Calculated properties

Task: estimate the r2SCAN+rVV10 result for olivine Fe2SiSe4.
Answer: volume 20.9 Å³/atom

Q: What does r2SCAN+rVV10 give for NaSn2Cl5 (I4/mcm)?
A: The net magnetic moment is 0.00 μB/atom.

Task: estimate the r²SCAN result for Sr2CrWO6 (I4/m).
Answer: formation energy -2.82 eV/atom

Q: What does r²SCAN give for OsTh2 (I4/mcm, No. 140)?
A: The bulk modulus is 84 GPa.

Task: estimate the HSE result for SnPbF8 (I-4m2, No. 119).
Answer: calculated least direct gap 4.18 eV

Task: estimate the r2SCAN+U+rVV10 result for double perovskite Ba2MnMoO6 (Fm-3m).
Answer: lesser of the donor's d share of the valence edge and the acceptor's d share of the conduction edge 54 %

Task: estimate the r2SCAN+rVV10 result for VMoO5 (P4/n).
Answer: formation energy -2.34 eV/atom

Q: What does r²SCAN give for CoUSi (Pnma, No. 62)?
A: The density is 10.92 g/cm³, the energy above competing phases is 66 meV/atom, the cohesive energy is 5.40 eV/atom and the states at Fermi level is 0.48 per eV per atom.